We ran r2SCAN on BeSb2 (P41212) and found that its bulk elastic modulus is 51 GPa.